First-principles data

When orthorhombic MgV2O3 (space group Immm) is calculated with r2SCAN+U, the spin-spiral stabilization energy relative to the most stable collinear configuration is 5.9 meV per magnetic atom, the spin-spiral period length 2π/q is 11 Å, the angular deviation δθ from collinearity for the nearest twisted spin pair in the magnetic spiral is 82 degrees and the magnitude of the spin-spiral wave vector q is 322 ° per nm.
We ran r2SCAN+U on VO (space group Pmmn) and found that its spin-spiral stabilization energy relative to the most stable collinear configuration is 0.0 meV per magnetic atom, its magnitude of the spin-spiral wave vector q is 0 ° per nm, its angular deviation δθ from collinearity for the nearest twisted spin pair in the magnetic spiral is 0.00 degrees and its relative reduction in the energy cost of a spin twist due to competing magnetic couplings is 15 %.
When rhombohedral Ca2Mg3CdNiS7 (space group R3m) is calculated with r²SCAN, the spin-spiral stabilization energy relative to the most stable collinear configuration is 2.2 meV per magnetic atom, the magnitude of the spin-spiral wave vector q is 236 ° per nm, the spin-spiral period length 2π/q is 15 Å and the angular deviation δθ from collinearity for the nearest twisted spin pair in the magnetic spiral is 89 degrees.
We ran r2SCAN+U on monoclinic La2Ni2O5 (space group C2/c) and found that its spin-spiral stabilization energy relative to the most stable collinear configuration is 0.0 meV per magnetic atom, its relative reduction in the energy cost of a spin twist due to competing magnetic couplings is 0.00 %, its angular deviation δθ from collinearity for the nearest twisted spin pair in the magnetic spiral is 0.00 degrees and its magnitude of the spin-spiral wave vector q is 0 ° per nm.
When B2 CoGa is calculated with r²SCAN, the spin-spiral stabilization energy relative to the most stable collinear configuration is 0.0 meV per magnetic atom, the magnitude of the spin-spiral wave vector q is 0 ° per nm and the angular deviation δθ from collinearity for the nearest twisted spin pair in the magnetic spiral is 0.00 degrees.
When triclinic Ti4O7 (space group P1) is calculated with r2SCAN+U, the spin-spiral stabilization energy relative to the most stable collinear configuration is 0.0 meV per magnetic atom, the angular deviation δθ from collinearity for the nearest twisted spin pair in the magnetic spiral is 0.00 degrees and the magnitude of the spin-spiral wave vector q is 0 ° per nm.
We ran r²SCAN on monoclinic GdCd4O(BO3)3 (space group Cm) and found that its spin-spiral stabilization energy relative to the most stable collinear configuration is 0.0 meV per magnetic atom, its angular deviation δθ from collinearity for the nearest twisted spin pair in the magnetic spiral is 0.00 degrees and its magnitude of the spin-spiral wave vector q is 0 ° per nm.
We ran r2SCAN+U on hexagonal FeScO3 (space group P63/mmc) and found that its spin-spiral stabilization energy relative to the most stable collinear configuration is 14.8 meV per magnetic atom, its magnitude of the spin-spiral wave vector q is 725 ° per nm, its spin-spiral period length 2π/q is 5 Å and its angular deviation δθ from collinearity for the nearest twisted spin pair in the magnetic spiral is 60 degrees.
We ran r²SCAN on monoclinic InRuO4 (space group P2/c) and found that its spin-spiral stabilization energy relative to the most stable collinear configuration is 0.2 meV per magnetic atom.
When Fe2IrPt2 (space group I4/mmm) is calculated with r²SCAN, the spin-spiral stabilization energy relative to the most stable collinear configuration is 0.0 meV per magnetic atom, the magnitude of the spin-spiral wave vector q is 0 ° per nm, the angular deviation δθ from collinearity for the nearest twisted spin pair in the magnetic spiral is 0.00 degrees and the relative reduction in the energy cost of a spin twist due to competing magnetic couplings is 15 %.
We ran r²SCAN on monoclinic Ba3IrO6 (space group P21/c) and found that its spin-spiral stabilization energy relative to the most stable collinear configuration is 0.6 meV per magnetic atom, its spin-spiral period length 2π/q is 23 Å, its angular deviation δθ from collinearity for the nearest twisted spin pair in the magnetic spiral is 49 degrees and its magnitude of the spin-spiral wave vector q is 159 ° per nm.
We ran r²SCAN on hexagonal Ca5V3O13 (space group P63/m) and found that its spin-spiral stabilization energy relative to the most stable collinear configuration is 0.0 meV per magnetic atom, its angular deviation δθ from collinearity for the nearest twisted spin pair in the magnetic spiral is 0.00 degrees and its magnitude of the spin-spiral wave vector q is 0 ° per nm.